Computed values

Crystal & Space group & Functional & Result \\
\hline
C5H4ClGeNOS & P2_1/c, #14 & r2SCAN+rVV10 & ΔEf -0.2 eV per atom \\
Sr3Fe2GeO9 & P-3m1, #164 & r2SCAN+U & Sr-4d N(EF) per eV per Sr atom 0.010; Fe-3d N(EF) per eV per Fe atom 0.076; Ge-4s N(EF) per eV per Ge atom 0.004; Ge-4p N(EF) per eV per Ge atom 0.008; O-2p N(EF) per eV per O atom 0.27 \\
Nb3As2 & P4/m & r²SCAN & spectral reflectance R(λ) at 450 nm 47 %; spectral reflectance R(λ) at 550 nm 52 %; spectral reflectance R(λ) at 633 nm 55 %; spectral reflectance R(λ) at 650 nm 55 % \\
K2Mg2SeS2 & C2/m & r2SCAN+rVV10 & electron band mass 0.33 mₑ \\
LiPdRhO4 & Imma, #74 & r²SCAN & n-type DOS effective mass 0.69 mₑ; effective conduction band density of states (300 K) 1.4e+19 cm^-3; energy distance from the lowest conduction band to the next 0.40 eV; hole mass 1.9 mₑ; hole DOS effective mass 2.0 mₑ; 300 K effective density of valence-band states NV 6.9e+19 cm^-3 \\
ytterbium oxyhydroxide (YbO(OH)) & Pnma, #62 & r²SCAN & magnetic polarization J 0.25 T \\
MnAt2O6 & P2_1, #4 & HSE & computed smallest direct band-gap energy Eg,dir 2.72 eV; computed SOC-corrected band gap 1.67 eV \\
HgZnSe2 & Pmn21 & HSE & computed smallest direct band-gap energy Eg,dir 0.85 eV; computed SOC-corrected band gap 0.78 eV; computed minimum direct band gap with spin-orbit coupling 0.78 eV \\
C16H16CdO10S & C2, #5 & r2SCAN+rVV10 & electron band mass 12.00 mₑ \\
HfTiAg2 & P4mm, #99 & r²SCAN & volume dependence of the magnetic moment, ∂ln m/∂ln V 5.72; B 120 GPa \\
Zn2Sn2As3N & C2, #5 & r²SCAN & zinc 3d occupation number per atom 10; Zn 3d-band center vs. EF (occupied states) -6.89 eV; tin 5s occupation number per atom 1.3; Sn 5s-band center vs. EF (occupied states) -8.07 eV; tin 5p occupation number per atom 1.9; Sn 5p-band center vs. EF (occupied states) -4.29 eV \\
Sc3Zr3MnBi2 & P-62m, #189 & r²SCAN & bismuth 6s occupation number per atom 1.6; Bi 6s-band center vs. EF (occupied states) -11.47 eV; bismuth 6p occupation number per atom 3.9; Bi 6p-band center vs. EF (occupied states) -3.11 eV \\